Computed values

crystal, symmetry, theory, result
C13H11NO3S, P-1, r2SCAN+rVV10, mean atoms-in-molecules (AIM) charge on C 0.06 e; mean atoms-in-molecules (AIM) charge on H 0.07 e; mean atoms-in-molecules (AIM) charge on O -0.72 e; mean atoms-in-molecules (AIM) charge on N 0.31 e; mean atoms-in-molecules (AIM) charge on S 0.26 e
Rb2Al2P2S9, Pmn21, r2SCAN+rVV10, mean atoms-in-molecules (AIM) charge on Rb 0.86 e; mean atoms-in-molecules (AIM) charge on Al 2.34 e; mean atoms-in-molecules (AIM) charge on P 1.63 e; mean atoms-in-molecules (AIM) charge on S -1.07 e
KRhUS3, Cmcm, r²SCAN, mean atoms-in-molecules (AIM) charge on K 0.83 e; mean atoms-in-molecules (AIM) charge on Rh 0.03 e; mean atoms-in-molecules (AIM) charge on U 1.98 e; mean atoms-in-molecules (AIM) charge on S -0.95 e
intermetallic Ir3In2Sn2, C2/m, r²SCAN, mean atoms-in-molecules (AIM) charge on Ir -0.90 e; mean atoms-in-molecules (AIM) charge on In 0.73 e; mean atoms-in-molecules (AIM) charge on Sn 0.62 e
sodium promethium telluride (NaPmTe2), R-3m, r2SCAN+rVV10, mean atoms-in-molecules (AIM) charge on Na 0.86 e; mean atoms-in-molecules (AIM) charge on Pm 1.77 e; mean atoms-in-molecules (AIM) charge on Te -1.31 e
LaNi5Ge3, Cmcm, r²SCAN, mean atoms-in-molecules (AIM) charge on La 1.58 e; mean atoms-in-molecules (AIM) charge on Ni -0.20 e; mean atoms-in-molecules (AIM) charge on Ge -0.19 e
lanthanum iron iridium oxide (LaFeIrO6), P312, r2SCAN+U, mean atoms-in-molecules (AIM) charge on La 2.29 e; mean atoms-in-molecules (AIM) charge on Fe 1.94 e; mean atoms-in-molecules (AIM) charge on Ir 2.30 e; mean atoms-in-molecules (AIM) charge on O -1.09 e
intermetallic Hf4RhZn, P4/mmm, r²SCAN, mean atoms-in-molecules (AIM) charge on Hf 0.69 e; mean atoms-in-molecules (AIM) charge on Rh -1.68 e; mean atoms-in-molecules (AIM) charge on Zn -1.09 e
barium strontium fluoride (BaSr2F), Fd-3m, r2SCAN+rVV10, mean atoms-in-molecules (AIM) charge on Ba 0.81 e; mean atoms-in-molecules (AIM) charge on Sr 0.08 e; mean atoms-in-molecules (AIM) charge on F -0.97 e
La2Pt4AgAs3, P-4m2, r²SCAN, mean atoms-in-molecules (AIM) charge on La 1.70 e; mean atoms-in-molecules (AIM) charge on Pt -0.77 e; mean atoms-in-molecules (AIM) charge on Ag -0.01 e; mean atoms-in-molecules (AIM) charge on As -0.10 e
AgScSi2O6, C2/c, r²SCAN, mean atoms-in-molecules (AIM) charge on Ag 0.71 e; mean atoms-in-molecules (AIM) charge on Sc 2.16 e; mean atoms-in-molecules (AIM) charge on Si 3.33 e; mean atoms-in-molecules (AIM) charge on O -1.59 e
intermetallic Sr2RuZn6, P-3m1, r²SCAN, mean atoms-in-molecules (AIM) charge on Sr 1.32 e; mean atoms-in-molecules (AIM) charge on Ru -0.96 e; mean atoms-in-molecules (AIM) charge on Zn -0.28 e
NaBa3Eu3Si6O20, Ama2, r²SCAN, mean atoms-in-molecules (AIM) charge on Na 0.90 e; mean atoms-in-molecules (AIM) charge on Ba 1.66 e; mean atoms-in-molecules (AIM) charge on Eu 2.17 e; mean atoms-in-molecules (AIM) charge on Si 3.31 e; mean atoms-in-molecules (AIM) charge on O -1.61 e
SrZn2Sn2, P21/m, r²SCAN, mean atoms-in-molecules (AIM) charge on Sr 1.41 e; mean atoms-in-molecules (AIM) charge on Zn -0.13 e; mean atoms-in-molecules (AIM) charge on Sn -0.58 e
Cu3Cr(PO4)4, Pm, r2SCAN+U, mean atoms-in-molecules (AIM) charge on Cu 1.39 e; mean atoms-in-molecules (AIM) charge on Cr 2.13 e; mean atoms-in-molecules (AIM) charge on P 3.87 e; mean atoms-in-molecules (AIM) charge on O -1.36 e
Sr2ZnAl7, P-4m2, r²SCAN, mean atoms-in-molecules (AIM) charge on Sr 1.33 e; mean atoms-in-molecules (AIM) charge on Zn -0.76 e; mean atoms-in-molecules (AIM) charge on Al -0.27 e
CrTiO4, P21/c, r2SCAN+U, mean atoms-in-molecules (AIM) charge on Cr 2.10 e; mean atoms-in-molecules (AIM) charge on Ti 2.42 e; mean atoms-in-molecules (AIM) charge on O -1.13 e
Sc2Rh2Zn, C2/c, r²SCAN, mean atoms-in-molecules (AIM) charge on Sc 1.57 e; mean atoms-in-molecules (AIM) charge on Rh -1.49 e; mean atoms-in-molecules (AIM) charge on Zn -0.16 e
AlPTe4, P-42c, r2SCAN+rVV10, mean atoms-in-molecules (AIM) charge on Al 2.00 e; mean atoms-in-molecules (AIM) charge on P -0.28 e; mean atoms-in-molecules (AIM) charge on Te -0.43 e
Hg2TlBr, Cmcm, r2SCAN+rVV10, mean atoms-in-molecules (AIM) charge on Hg 0.00 e; mean atoms-in-molecules (AIM) charge on Tl 0.63 e; mean atoms-in-molecules (AIM) charge on Br -0.63 e
Ba2AlAsSe5, Pnma, r2SCAN+rVV10, mean atoms-in-molecules (AIM) charge on Ba 1.48 e; mean atoms-in-molecules (AIM) charge on Al 2.22 e; mean atoms-in-molecules (AIM) charge on As 0.60 e; mean atoms-in-molecules (AIM) charge on Se -1.15 e
rubidium thallium iodide (Rb2Tl3I5), C2/m, r2SCAN+rVV10, mean atoms-in-molecules (AIM) charge on Rb 0.83 e; mean atoms-in-molecules (AIM) charge on Tl 0.58 e; mean atoms-in-molecules (AIM) charge on I -0.68 e
BaCdP2O7, P-1, r²SCAN, mean atoms-in-molecules (AIM) charge on Ba 1.71 e; mean atoms-in-molecules (AIM) charge on Cd 1.44 e; mean atoms-in-molecules (AIM) charge on P 3.86 e; mean atoms-in-molecules (AIM) charge on O -1.55 e
La4N2Te3, Pnma, r2SCAN+rVV10, mean atoms-in-molecules (AIM) charge on La 1.79 e; mean atoms-in-molecules (AIM) charge on N -1.69 e; mean atoms-in-molecules (AIM) charge on Te -1.26 e
mercury nitride (HgN3), P21/c, r2SCAN+rVV10, mean atoms-in-molecules (AIM) charge on Hg 0.59 e; mean atoms-in-molecules (AIM) charge on N -0.20 e
MgPdO3, R3c, r²SCAN, mean atoms-in-molecules (AIM) charge on Mg 1.76 e; mean atoms-in-molecules (AIM) charge on Pd 1.48 e; mean atoms-in-molecules (AIM) charge on O -1.08 e
intermetallic YAg3Zn8, P3m1, r²SCAN, mean atoms-in-molecules (AIM) charge on Y 1.61 e; mean atoms-in-molecules (AIM) charge on Ag -0.22 e; mean atoms-in-molecules (AIM) charge on Zn -0.12 e
sodium silver indium bromide (Na2AgInBr6), R3, r2SCAN+rVV10, mean atoms-in-molecules (AIM) charge on Na 0.87 e; mean atoms-in-molecules (AIM) charge on Ag 0.56 e; mean atoms-in-molecules (AIM) charge on In 1.52 e; mean atoms-in-molecules (AIM) charge on Br -0.64 e
intermetallic Sr3RhBi3, C2/m, r2SCAN+rVV10, mean atoms-in-molecules (AIM) charge on Sr 1.35 e; mean atoms-in-molecules (AIM) charge on Rh -0.94 e; mean atoms-in-molecules (AIM) charge on Bi -1.04 e
C13H10BF2N3, Cc, r2SCAN+rVV10, mean atoms-in-molecules (AIM) charge on C 0.18 e; mean atoms-in-molecules (AIM) charge on H 0.13 e; mean atoms-in-molecules (AIM) charge on B 2.43 e; mean atoms-in-molecules (AIM) charge on N -1.47 e; mean atoms-in-molecules (AIM) charge on F -0.86 e
GeVSe4, P2/m, r2SCAN+rVV10, mean atoms-in-molecules (AIM) charge on Ge 0.98 e; mean atoms-in-molecules (AIM) charge on V 1.43 e; mean atoms-in-molecules (AIM) charge on Se -0.60 e
intermetallic VPd3, I4/mmm, r²SCAN, mean atoms-in-molecules (AIM) charge on V 1.26 e; mean atoms-in-molecules (AIM) charge on Pd -0.42 e